* C$_{13}$H$_{11}$N$_{3}$O$_{3}$ (Pc): r²SCAN+rVV10 2p-projected electron count per C site in the occupied bands 2.7, occupied C 2p band center relative to the valence band maximum -5.25 eV, 1s-projected electron count per H site in the occupied bands 0.6, occupied H 1s band center relative to the valence band maximum -6.48 eV, 2p-projected electron count per O site in the occupied bands 4.5, occupied O 2p band center relative to the valence band maximum -4.47 eV
* C$_{13}$H$_{8}$AgF$_{3}$N$_{4}$O$_{3}$S$_{2}$ (P$\bar{1}$): r²SCAN+rVV10 2p-projected electron count per N site in the occupied bands 3.4, occupied N 2p band center relative to the valence band maximum -4.63 eV, 1s-projected electron count per H site in the occupied bands 0.7, occupied H 1s band center relative to the valence band maximum -6.34 eV, 3p-projected electron count per S site in the occupied bands 2.6, occupied S 3p band center relative to the valence band maximum -4.87 eV
* Ba$_{5}$Bi$_{5}$Sn$_{2}$ (C2/m): r²SCAN+rVV10 5p-projected electron count per Ba site in the occupied bands 6.0, E$_{F}$-referenced center of mass of the occupied Ba 5p partial DOS -14.23 eV, 5s-projected electron count per Sn site in the occupied bands 1.7, E$_{F}$-referenced center of mass of the occupied Sn 5s partial DOS -7.25 eV, 5p-projected electron count per Sn site in the occupied bands 2.9, 6s-projected electron count per Bi site in the occupied bands 1.8
* Cs3SrCu2(SCN)7 (I-42m): DFT (r2SCAN) 2p-projected electron count per N site in the occupied bands 3.7, occupied N 2p band center relative to the valence band maximum -4.12 eV, 3p-projected electron count per S site in the occupied bands 4.4, occupied S 3p band center relative to the valence band maximum -3.44 eV
* C$_{2}$Ta$_{3}$Zn (P6$_{3}$/mmc): DFT (r2SCAN) 5d-projected electron count per Ta site in the occupied bands 4.0, E$_{F}$-referenced center of mass of the occupied Ta 5d partial DOS -3.76 eV, 3d-projected electron count per Zn site in the occupied bands 9.9, E$_{F}$-referenced center of mass of the occupied Zn 3d partial DOS -6.86 eV, 2p-projected electron count per C site in the occupied bands 3.3, E$_{F}$-referenced center of mass of the occupied C 2p partial DOS -5.18 eV
* C$_{6}$H$_{14}$O$_{9}$ (C2/c): r²SCAN+rVV10 2p-projected electron count per C site in the occupied bands 2.7, occupied C 2p band center relative to the valence band maximum -4.20 eV, 1s-projected electron count per H site in the occupied bands 0.5, occupied H 1s band center relative to the valence band maximum -4.97 eV, 2p-projected electron count per O site in the occupied bands 4.4, occupied O 2p band center relative to the valence band maximum -3.68 eV
* ordered Mg$_{0.5}$Cd$_{0.5}$Se (R3m): r²SCAN+rVV10 4d-projected electron count per Cd site in the occupied bands 10, occupied Cd 4d band center relative to the valence band maximum -7.63 eV, 4p-projected electron count per Se site in the occupied bands 5.3, occupied Se 4p band center relative to the valence band maximum -1.84 eV
* Al$_{2}$CuIr$_{2}$MnV$_{2}$ (P$\bar{4}$m2): DFT (r2SCAN) 3d-projected electron count per V site in the occupied bands 3.9, E$_{F}$-referenced center of mass of the occupied V 3d partial DOS -2.39 eV, 3d-projected electron count per Mn site in the occupied bands 5.8, E$_{F}$-referenced center of mass of the occupied Mn 3d partial DOS -2.50 eV, 5d-projected electron count per Ir site in the occupied bands 8.0, E$_{F}$-referenced center of mass of the occupied Ir 5d partial DOS -3.94 eV
* delafossite CuO$_{2}$Y (R$\bar{3}$m): DFT (r2SCAN) 4d-projected electron count per Y site in the occupied bands 1.2, occupied Y 4d band center relative to the valence band maximum -3.80 eV, 3d-projected electron count per Cu site in the occupied bands 9.6, occupied Cu 3d band center relative to the valence band maximum -1.00 eV, 2p-projected electron count per O site in the occupied bands 5.0, occupied O 2p band center relative to the valence band maximum -3.65 eV
* BaCrFSe$_{2}$ (P2$_{1}$/m): DFT (r2SCAN) 2p-projected electron count per F site in the occupied bands 5.6, occupied F 2p band center relative to the valence band maximum -5.67 eV
* cubic SrVO3 (Pm-3m): r²SCAN+U 3d-projected electron count per V site in the occupied bands 3.0, E$_{F}$-referenced center of mass of the occupied V 3d partial DOS -4.35 eV, 2p-projected electron count per O site in the occupied bands 5.0, E$_{F}$-referenced center of mass of the occupied O 2p partial DOS -4.38 eV
* Bi$_{2}$La$_{4}$PS (Imma): r²SCAN+rVV10 5d-projected electron count per La site in the occupied bands 2.0, 4f-projected electron count per La site in the occupied bands 0.2, E$_{F}$-referenced center of mass of the occupied La 4f partial DOS -1.82 eV, 6s-projected electron count per Bi site in the occupied bands 1.5, E$_{F}$-referenced center of mass of the occupied Bi 6s partial DOS -10.51 eV, 6p-projected electron count per Bi site in the occupied bands 3.6
* Ge$_{4}$NiY$_{2}$ (Amm2): DFT (r2SCAN) 4d-projected electron count per Y site in the occupied bands 2.2, E$_{F}$-referenced center of mass of the occupied Y 4d partial DOS -2.70 eV, 3d-projected electron count per Ni site in the occupied bands 8.9, E$_{F}$-referenced center of mass of the occupied Ni 3d partial DOS -2.44 eV, 4s-projected electron count per Ge site in the occupied bands 1.4, E$_{F}$-referenced center of mass of the occupied Ge 4s partial DOS -8.78 eV
* Ag$_{2}$BaS$_{2}$ (P$\bar{3}$m1): DFT (r2SCAN) 4d-projected electron count per Ag site in the occupied bands 9.9, occupied Ag 4d band center relative to the valence band maximum -3.24 eV, 5p-projected electron count per Ba site in the occupied bands 6.0, occupied Ba 5p band center relative to the valence band maximum -12.42 eV, 3p-projected electron count per S site in the occupied bands 5.2, occupied S 3p band center relative to the valence band maximum -2.41 eV
* Ca2CdP2 (Cmc21): DFT (r2SCAN) 4d-projected electron count per Cd site in the occupied bands 10, occupied Cd 4d band center relative to the valence band maximum -8.68 eV, 3p-projected electron count per P site in the occupied bands 4.9, occupied P 3p band center relative to the valence band maximum -1.79 eV
* Ba2PdCu3 (Fmmm): DFT (r2SCAN) 5p-projected electron count per Ba site in the occupied bands 6.0, E$_{F}$-referenced center of mass of the occupied Ba 5p partial DOS -13.67 eV, 4d-projected electron count per Pd site in the occupied bands 9.7, E$_{F}$-referenced center of mass of the occupied Pd 4d partial DOS -2.64 eV, 3d-projected electron count per Cu site in the occupied bands 9.9, E$_{F}$-referenced center of mass of the occupied Cu 3d partial DOS -2.69 eV
* perovskite LaNO$_{2}$Zr: DFT (r2SCAN) 5d-projected electron count per La site in the occupied bands 1.3, occupied La 5d band center relative to the valence band maximum -2.88 eV, 4f-projected electron count per La site in the occupied bands 0.2, occupied La 4f band center relative to the valence band maximum -1.87 eV, 4d-projected electron count per Zr site in the occupied bands 1.9, occupied Zr 4d band center relative to the valence band maximum -3.52 eV
* warwickite BMgO$_{4}$Sc: DFT (r2SCAN) 3d-projected electron count per Sc site in the occupied bands 1.2, occupied Sc 3d band center relative to the valence band maximum -2.50 eV, 2p-projected electron count per B site in the occupied bands 1.0, occupied B 2p band center relative to the valence band maximum -4.38 eV, 2p-projected electron count per O site in the occupied bands 5.1, occupied O 2p band center relative to the valence band maximum -2.47 eV
* NiFe2(PO4)2 (P21/c): r²SCAN+U 3d-projected electron count per Ni site in the occupied bands 8.2, occupied Ni 3d band center relative to the valence band maximum -3.85 eV, 3d-projected electron count per Fe site in the occupied bands 6.2, occupied Fe 3d band center relative to the valence band maximum -3.19 eV, 3p-projected electron count per P site in the occupied bands 1.0, occupied P 3p band center relative to the valence band maximum -6.93 eV
* Fe$_{4}$HfZn$_{8}$ (I4/mmm): DFT (r2SCAN) 5d-projected electron count per Hf site in the occupied bands 3.6, E$_{F}$-referenced center of mass of the occupied Hf 5d partial DOS -2.20 eV, 3d-projected electron count per Fe site in the occupied bands 6.9, E$_{F}$-referenced center of mass of the occupied Fe 3d partial DOS -2.60 eV, 3d-projected electron count per Zn site in the occupied bands 10, E$_{F}$-referenced center of mass of the occupied Zn 3d partial DOS -7.50 eV
* Na$_{2}$S$_{5}$Si$_{2}$ (Cmcm): DFT (r2SCAN) 3p-projected electron count per Si site in the occupied bands 2.2, 3p-projected electron count per S site in the occupied bands 4.8, occupied S 3p band center relative to the valence band maximum -1.80 eV
* Ca3Ag4Al7 (C2/m): DFT (r2SCAN) 4d-projected electron count per Ag site in the occupied bands 9.8, E$_{F}$-referenced center of mass of the occupied Ag 4d partial DOS -5.78 eV, 3p-projected electron count per Al site in the occupied bands 2.6, E$_{F}$-referenced center of mass of the occupied Al 3p partial DOS -2.97 eV
* CaGa$_{2}$Mg$_{2}$N$_{4}$ (Cm): DFT (r2SCAN) 4s-projected electron count per Ga site in the occupied bands 0.8, occupied Ga 4s band center relative to the valence band maximum -7.89 eV, 4p-projected electron count per Ga site in the occupied bands 1.0, occupied Ga 4p band center relative to the valence band maximum -3.15 eV, 2p-projected electron count per N site in the occupied bands 4.6, occupied N 2p band center relative to the valence band maximum -1.92 eV
* AuCuInPd (F$\bar{4}$3m): DFT (r2SCAN) 4d-projected electron count per Pd site in the occupied bands 9.4, E$_{F}$-referenced center of mass of the occupied Pd 4d partial DOS -2.95 eV, 3d-projected electron count per Cu site in the occupied bands 9.8, E$_{F}$-referenced center of mass of the occupied Cu 3d partial DOS -2.50 eV, 5d-projected electron count per Au site in the occupied bands 9.6, E$_{F}$-referenced center of mass of the occupied Au 5d partial DOS -5.19 eV